Simulation summary

Crystal, Space group, Case, Theory, Remark, Result
BeZn3S2Se2, Cmm2, "neutral Zn vacancy (site 2 of 2), 32-atom cell, from the pure elements", SevenNet-l3i5+D3(BJ) (machine-learned potential), -, E_form 3.31 eV
trigonal Ba3 Cu2 O9 Ru1, #164, "neutral O monovacancy (next to 1 Cu and 1 Ru), 30-atom cell", r2SCAN, -, average displacement of first-nearest-neighbor atoms away from the defect site 0.175 Å; greatest distance moved by any host atom 0.223 Å
tetragonal Gd1 Rb1 Te4, #125, "(100) facet, 10.1 Å film", PBEsol, -, highest spin moment of any atom 6.988 μ_B
orthorhombic Co2 Mo1, #63, "(001) facet, 6.1 Å film", WC, -, magnetic moment per atom 0.32 μB/atom
trigonal Cd2 Hg2 S1 Se3, #156, "(112̄0) facet, 8.6 Å film", HSE06, -, EA 4.28 eV
orthorhombic K1 Li1 O1, #64, "(110) facet, 12.8 Å film", PBEsol+D3(BJ), -, E_vac − E_VBM 2.70 eV
LaScZn2, P4/mmm, "(110) surface, 9.7 Å film", AM05, -, work function 2.58 eV
monoclinic Al1 Cu1 S1 Te1, #9, "I dopant on a Te site, 1 in 10", HSE06, "doubtful: a missing or small moment may come from starting with too little spin, or none", calculated maximum gap around the Fermi energy 2.343 eV; calculated energy separation between the highest filled and lowest empty states 0.000 eV
orthorhombic Ge2 Ir1 Pd1, #31, -, PBEsol, -, volume 15.5 Å³ per atom
rhombohedral Ag1 Ni8 Y3, #160, -, BEEF-vdW, -, density of states within about 0.4 eV of the Fermi energy 0.845 states/eV per atom
trigonal Ca1 O6 Sn1 Te1, #149, -, HISS, -, calculated bandgap 5.72 eV
orthorhombic Ge2 Sc1, #63, "(100) facet, 3.9 Å film", LDA, -, density of states within about 0.2 eV of the Fermi energy 0.933 states/eV per atom
monoclinic Ag1 Au1 Cu2 Sn2, #15, -, rVV10, -, density of states within about 0.4 eV of the Fermi energy 0.334 states/eV per atom
orthorhombic Cu1 Fe2 S3, #62, "(010) facet, 9.6 Å film", r2SCAN, -, specific surface energy 0.68 J/m²
monoclinic Cd2 Mg1 Te3, #8, "neutral Cd monovacancy (site 1 of 4), 36-atom cell", HSE06, "doubtful: the k-mesh, or the interpolation on it, may be too coarse", calculated maximum gap around the Fermi energy 1.704 eV; total spin moment per cell 2 μ_B; highest spin moment of any atom 0.298 μ_B
tetragonal Cu1 Pt3 Sc2 Si4, #115, "neutral Si-on-Pt antisite defect (5-fold site), 40-atom cell, from the pure elements", PBEsol, -, E_form 2.00 eV